Simulation summary

substitutional Y at the Hf site in amorphous HfO<sub>2</sub> between two Ru(0001) electrodes, 2.7 angstrom from the electrode's outer atomic plane at interface no. 1, bonding partners 5 O and 3 Ru, 10.5×10¹³ per square centimetre | DFT-r2SCAN (remark: one site in one model) | number of Bader electrons that the electrode gains from the defect: -0.32 | length of the Y atom's shortest bond, to O: 2.16 Å | Bader charge of the Y atom: 2.17 e
interstitial N in a stack of monoclinic ZrO<sub>2</sub>(010) between TiN(001) electrodes with 5.5 extra O per nm², distance to the outermost electrode plane 0.7 Å, interface 1, sheet density 9.2×10¹³ cm⁻² | DFT-HSE06 (remark: one site in one model) | number of Bader electrons that the electrode gains from the defect: -0.96 | Bader charge of the N atom: -1.01 e
interstitial chlorine in an amorphous HfO<sub>2</sub> stack between TiN(001) electrodes, enriched by 5.2 O per nm², distance to the outermost electrode plane 2.3 Å, interface 1, sheet density 8.6×10¹³ cm⁻² | LAK (remark: one site in one model; the defect moves or rebonds away from this site) | number of Bader electrons that the electrode gains from the defect: -0.66 | Bader charge of the Cl atom: -0.71 e
interstitial F in a stack of orthorhombic Hf0.5Zr0.5O2 between TiN(111) electrodes with 5.6 more O per nm², distance to the outermost electrode plane 2.1 Å, interface 2, sheet density 6.3×10¹³ cm⁻² | DFT-HSE06 (remark: one site in one model; run without spin) | number of Bader electrons that the electrode gains from the defect: -0.33 | Bader charge of the F atom: -0.81 e
N substituting for O in a stack of amorphous Al<sub>2</sub>O<sub>3</sub> sandwiched between Mo(110) electrodes, with 6.2 nm⁻² of excess O, 1.0 angstrom from the electrode's outer atomic plane at interface no. 1, bonding partners 1 Al and 3 Mo, 8.9×10¹³ per square centimetre | LAK (remark: one site in one model; the defect moves or rebonds away from this site) | number of Bader electrons that the electrode gains from the defect: -0.20 | Bader charge of the N atom: -1.66 e
Si site occupied by Al in a stack of amorphous SiO<sub>2</sub> between two Ru(0001) contacts with an extra 1.1 O per nm², site in the amorphous SiO<sub>2</sub> film with 4 O bonds, 5.0 Å from the electrode's outermost plane at interface 1, 10.5×10¹³ cm⁻² | LAK (remark: one site in one model; includes another atom's leaving its site) | number of Bader electrons that the electrode gains from the defect: -0.67 | Bader charge of the Al atom: 2.58 e
F_O in the Ti<sub>3</sub>AlC(001)–m-HfO<sub>2</sub>(001)–Ti<sub>3</sub>AlC(001) capacitor stack, in monoclinic HfO<sub>2</sub>, 8.6 Å from the outermost electrode layer at interface 1, site with 3 Hf nearest neighbours, areal density 7.5×10¹³ cm⁻² | LAK (remark: one site in one model; unstable Bader basins) | number of Bader electrons that the electrode gains from the defect: 0.13 | Bader charge of the F atom: -0.82 e
H_O in a stack of (010)-oriented m-HfO<sub>2</sub> between (110)-oriented W electrodes, 1.5 angstrom from the electrode's outer atomic plane at interface no. 1, bonding partners 1 Hf and 2 W, 9.4×10¹³ per square centimetre | DFT-HSE06 (remark: one site in one model; includes another atom's leaving its site) | number of Bader electrons that the electrode gains from the defect: 0.47 | Bader charge of the H atom: -0.57 e
Cl substituting for O in a stack of amorphous SiO<sub>2</sub> sandwiched between Mo(110) electrodes, with 1.8 nm⁻² of excess O, 2.0 angstrom from the electrode's outer atomic plane at interface no. 1, bonding partners 2 Mo and 1 Si, 8.9×10¹³ per square centimetre | DFT-HSE06 (remark: one site in one model; the defect moves or rebonds away from this site; includes another atom's leaving its site) | number of Bader electrons that the electrode gains from the defect: -0.62 | Bader charge of the Cl atom: -0.60 e
F substituting for O in a stack of amorphous Al<sub>2</sub>O<sub>3</sub> sandwiched between W(110) electrodes, with 6.2 nm⁻² of excess O, 1.8 angstrom from the electrode's outer atomic plane at interface no. 1, bonding partners 1 Al and 3 W, 8.8×10¹³ per square centimetre | DFT-r2SCAN (remark: one site in one model; the defect moves or rebonds away from this site) | number of Bader electrons that the electrode gains from the defect: 0.47 | length of the F atom's shortest bond, to Al: 1.81 Å | Bader charge of the F atom: -0.86 e
Si on Hf's site in a stack of monoclinic HfO2(010) between Pt(111) electrodes, 3.2 Å from the electrode's outer plane at interface 1, in the monoclinic HfO2, at a site bonded to 7 O, 9.4×10¹³ per cm² | LAK (remark: one site in one model; the defect moves or rebonds away from this site; run without spin) | number of Bader electrons that the electrode gains from the defect: -0.11 | Bader charge of the Si atom: 3.35 e
C on O's site in a stack of amorphous Al<sub>2</sub>O<sub>3</sub> between TaN(001) electrodes with 4.8 more O per nm², 2.1 angstrom from the electrode's outer atomic plane at interface no. 1, bonding partners 2 Al and 1 Ta, 8.0×10¹³ per square centimetre | DFT-PBEsol (remark: one site in one model) | number of Bader electrons that the electrode gains from the defect: -0.25 | Bader charge of the C atom: -1.73 e
interstitial O in a stack with an a-Ta<sub>2</sub>O<sub>5</sub> dielectric, TiN(001) top and bottom electrodes and 5.2 extra O per nm², distance to the outermost electrode plane 1.8 Å, interface 1, sheet density 8.6×10¹³ cm⁻² | DFT-HSE06 (remark: one site in one model) | number of Bader electrons that the electrode gains from the defect: -1.16 | Bader charge of the O atom: -1.14 e
Cl on O's site in a stack of amorphous HfO<sub>2</sub> between TaN(001) electrodes, 2.0 angstrom from the electrode's outer atomic plane at interface no. 1, bonding partners 3 Hf and 1 Ta, 8.0×10¹³ per square centimetre | DFT-PBEsol (remark: one site in one model) | number of Bader electrons that the electrode gains from the defect: 0.31 | Bader charge of the Cl atom: -0.69 e
F on O's site in a stack of amorphous SiO<sub>2</sub> between TaN(001) electrodes with 4.0 more O per nm², 2.5 angstrom from the electrode's outer atomic plane at interface no. 1, bonding partners 1 Si and 1 Ta, 8.0×10¹³ per square centimetre | DFT-PBEsol (remark: one site in one model) | number of Bader electrons that the electrode gains from the defect: 0.46 | Bader charge of the F atom: -0.86 e
Cl on O's site in a stack of orthorhombic Hf0.5Zr0.5O2 between W(001) electrodes, 2.3 Å from the electrode's outer plane at interface 1, at a site bonded to 2 Hf + 1 W, 7.5×10¹³ per cm² | DFT-PBEsol (remark: one site in one model) | number of Bader electrons that the electrode gains from the defect: 0.25 | Bader charge of the Cl atom: -0.74 e
interstitial H in a stack of amorphous Al2O3 between Ru(0001) electrodes, 1.1 Å from the electrode's outer plane at interface 1, 10.5×10¹³ per cm² | DFT-r2SCAN (remark: one site in one model) | number of Bader electrons that the electrode gains from the defect: -0.27 | length of the H atom's shortest bond, to Ru: 1.89 Å | Bader charge of the H atom: -0.30 e
V_O defect in a stack of a-SiO<sub>2</sub> sandwiched between Pt(111) electrodes, 1.5 angstrom from the electrode's outer atomic plane at interface no. 1, bonding partners 2 Pt and 1 Si, 9.9×10¹³ per square centimetre | LAK (remark: one site in one model; run without spin) | number of Bader electrons that the electrode gains from the defect: 1.11
H on O's site in a stack of amorphous HfO2 and amorphous SiO2 between TiN(001) electrodes with 1.7 more O per nm², 2.1 Å from the electrode's outer plane at interface 1 (with the amorphous HfO<sub>2</sub>), at a site bonded to 2 Hf + 1 Ti, 8.6×10¹³ per cm² | LAK (remark: one site in one model) | number of Bader electrons that the electrode gains from the defect: 0.49 | Bader charge of the H atom: -0.68 e